Calculated properties

Q: What does r2SCAN give for Ba₅YO₆ (C2/m, monoclinic)?
A: The K_0 is 82 GPa.

Task: estimate the r2SCAN result for Ag2InAlO4 (P-3m1).
Answer: K_0 145 GPa